Relaxed structures from a DFT study of an ordered monolayer of the carboxylic acid C13H26O2 (R-COOH → RCOO* + H*, R = dodecyl, H* on a surface anion) on bare GaN(10-10)

They can include metastable forms, forms that only their symmetry keeps from distorting, and reference structures, such as a clean host or a free molecule. Many lattices were held, and may come from another functional. Learned potentials proposed many of the starting structures, and made any amorphous part.

A slab (26 C, 40 Ga, 52 H, 40 N and 4 O atoms), relaxed in rev-vdW-DF2 with the first 40 atoms held:
162
Lattice="-2.1454 10.6106 0 -8.053 1.5158 0 0 0 48" pbc="T T F"
N -2.328 0.959 1
N -7.589 3.991 1
N -4.797 5.507 1
N -2.005 7.022 1
N -7.266 10.054 1
Ga -6.734 2.416 1.248
Ga -3.942 3.932 1.248
Ga -1.15 5.448 1.248
Ga -6.411 8.479 1.248
Ga -3.619 9.995 1.248
Ga -1.228 2.262 1.797
Ga -6.489 5.293 1.797
Ga -3.697 6.809 1.797
Ga -8.957 9.841 1.797
Ga -6.165 11.357 1.797
N -4.948 2.455 1.881
N -2.155 3.97 1.881
N -7.416 7.002 1.881
N -4.624 8.518 1.881
N -9.885 11.549 1.881
N -0.935 1.723 3.729
N -6.196 4.754 3.729
N -3.404 6.27 3.729
N -8.665 9.302 3.729
N -5.873 10.818 3.729
Ga -0.011 0.02 3.779
Ga -5.272 3.052 3.779
Ga -2.48 4.567 3.779
Ga -7.74 7.599 3.779
Ga -4.948 9.115 3.779
Ga -2.63 1.514 4.622
N -6.354 1.715 4.649
N -3.561 3.231 4.649
Ga -7.89 4.546 4.622
Ga -5.098 6.062 4.622
N -8.822 6.263 4.649
Ga -2.306 7.578 4.622
N -6.03 7.778 4.649
N -3.238 9.294 4.649
Ga -7.567 10.609 4.622
N -2.311 0.969 6.499
Ga -6.67 2.285 6.512
Ga -3.855 3.787 6.524
N -7.61 3.992 6.495
Ga -1.081 5.299 6.523
N -4.797 5.503 6.485
N -2.003 7.032 6.514
Ga -6.338 8.342 6.509
Ga -3.535 9.858 6.521
N -7.266 10.057 6.487
Ga -4.021 0.771 7.387
N -4.974 2.468 7.414
Ga -6.508 5.311 7.388
Ga -3.713 6.808 7.409
N -7.426 7.036 7.424
N -4.637 8.528 7.425
Ga -8.954 9.876 7.412
Ga -1.24 2.292 7.465
N -2.172 4.002 7.454
N -9.893 11.586 7.465
N -6.203 4.734 9.218
N -5.846 10.811 9.222
Ga -5.211 3.06 9.279
N -3.411 6.238 9.322
Ga -7.792 7.528 9.302
Ga -4.896 9.119 9.285
N -8.626 9.299 9.326
N -0.926 1.722 9.381
Ga -2.451 4.514 9.413
Ga -2.191 10.608 9.357
Ga -2.371 7.692 9.96
Ga -2.717 1.615 10.142
Ga -5.147 6.044 10.12
N -6.026 7.763 10.129
Ga -7.51 10.642 10.142
N -6.331 1.691 10.187
N -3.599 3.246 10.214
Ga -7.904 4.664 10.168
N -8.822 6.283 10.248
N -3.245 9.28 10.214
H -6.222 8.027 11.103
H -6.471 2.019 11.153
O -7.059 4.1 11.927
O -6.811 10.151 11.924
O -2.744 0.767 11.962
O -5.275 5.522 11.996
C -5.598 10.392 12.328
C -5.968 4.533 12.441
H -3.527 3.411 12.778
H -5.137 8.394 12.764
H -3.01 10.032 12.82
H -2.793 7.622 13.058
C -5.011 9.37 13.271
H -5.9 2.824 13.693
C -5.45 3.832 13.67
C -3.921 3.759 13.75
C -3.545 9.557 13.658
H -3.51 4.774 13.903
H -8.5 8.166 13.871
C -2.889 8.215 13.991
H -1.556 2.238 14.061
H -8.934 10.554 14.072
H -5.667 9.308 14.156
H -5.863 4.364 14.55
H -3.469 10.237 14.523
H -3.915 1.827 14.723
H -3.551 7.621 14.651
C -9.578 9.871 14.663
C -3.471 2.833 14.878
H -6.485 7.085 14.909
C -8.856 8.536 14.853
C -1.953 2.688 14.991
H -1.487 3.69 15.067
H -1.521 6.262 15.222
H -7.756 2.621 15.341
H -7.043 9.491 15.549
H -9.719 10.357 15.648
H -3.88 3.193 15.842
C -7.686 8.633 15.832
H -4.446 5.953 15.938
C -6.839 7.364 15.922
H -2.087 0.873 16.159
C -1.546 1.84 16.197
C -8.099 3.083 16.288
H -7.476 6.524 16.262
H -7.553 4.043 16.373
H -5.011 8.357 16.523
H -5.91 1.406 16.553
H -8.075 8.887 16.837
H -2.328 4.903 16.908
C -5.639 7.507 16.861
C -4.775 6.249 16.954
H -1.889 2.332 17.128
H -5.392 5.409 17.331
H -2.391 10.326 17.382
C -6.229 1.843 17.52
C -7.72 2.173 17.457
H -2.934 7.262 17.481
H -5.649 2.78 17.634
H -6.199 10.739 17.738
C -2.678 5.159 17.925
C -3.547 6.415 17.852
H -5.998 7.781 17.871
H -3.301 4.306 18.254
H -8.036 2.643 18.409
H -8.591 10.555 18.534
H -8.894 7.669 18.559
C -6.52 11.161 18.71
C -8.011 11.492 18.651
H -3.796 1.487 18.836
C -1.477 5.304 18.86
H -8.901 5.914 18.858
H -3.872 6.699 18.871
H -4.296 9.461 18.936
H -6.184 1.314 19.619
H -6.718 9.246 19.692
C -6.151 10.187 19.829
H -1.803 5.485 19.897
C -4.654 9.886 19.888
H -4.074 10.805 20.076
H -4.413 9.168 20.688
H -6.485 10.603 20.798
